First-principles data

Sr2PdAuAl4 in Amm2 by r2SCAN meta-GGA → mean Bader basin volume (Sr) 20.6 Å³, mean Bader basin volume (Pd) 34.4 Å³, mean Bader basin volume (Au) 37.7 Å³, mean Bader basin volume (Al) 17.3 Å³
BaErAgS3 in C2/m by r2SCAN meta-GGA → mean electron mass 0.47 electron masses
ScNbMo4 in F-43m by r2SCAN meta-GGA → interband ε2 (3 eV) 24, interband ε2 (5 eV) 16
BaYb2Sb2 in P-3m1 by r2SCAN+rVV10 → permittivity at 633 nm (ε1) 9.8, permittivity at 633 nm (ε2) 2.5
Ca2N2Se in P-1 by r2SCAN meta-GGA → mean Bader basin volume (Ca) 13.1 Å³, mean Bader basin volume (N) 15.1 Å³, mean Bader basin volume (Se) 36.4 Å³
ScMo2Al in F-43m by r2SCAN meta-GGA → energy of formation -0.2 eV per atom
Ni5GeB in P4/mmm by r2SCAN meta-GGA → elastic constant (C11) 309 GPa, elastic constant (C12) 211 GPa, elastic constant (C13) 161 GPa, elastic constant (C33) 355 GPa, elastic constant (C44) 75.8 GPa, elastic constant (C66) 160 GPa
ZrCo4Sn in F-43m by r2SCAN meta-GGA → states at the Fermi level 1.08 per eV per atom
MgInF6 in Fm-3m by r2SCAN meta-GGA → net moment 0.1 μB per atom
RbBe2B2O4(BO3) in Pmn21 by r2SCAN meta-GGA → electron mass (along c) 0.52 m_e, electron mass (along a) 0.67 m_e, electron mass (along b) 0.91 m_e
La2YbNiPt2Pb3 in Amm2 by r2SCAN meta-GGA → field gradient Vzz (La) 4.25 ×10²¹ V/m², field gradient's asymmetry (La) 0.51, quadrupole coupling size (La) 21.2 MHz, highest NQR line (La) 4.41 MHz, field gradient Vzz (Ni) 2.88 ×10²¹ V/m², field gradient's asymmetry (Ni) 0.32
Zr2Se3 in P-31c by r2SCAN meta-GGA → calculated band gap 0.0 eV
CeS2 in Pnma by r2SCAN meta-GGA → plasma frequency 0.26 eV, rms Fermi velocity 1.52 ×10⁵ m/s, lowest plasma frequency 0.18 eV, highest plasma frequency 0.33 eV, resistivity times mean free path along best axis 956 ×10⁻¹⁶ Ω m², spin polarisation of current 100 %
MnRh2 in Pnma by r2SCAN meta-GGA → mean Bader charge (Mn) 0.81 e, mean Bader charge (Rh) -0.41 e
Np2O2IBr in P4mm by r2SCAN+rVV10 → hole mass (in the ab plane) 3.7 m_e
LaYAgZn in P4mm by r2SCAN meta-GGA → nearest neighbours (Y–Zn) 3.07 Å, nearest neighbours (Y–Ag) 3.09 Å, nearest neighbours (La–Zn) 3.26 Å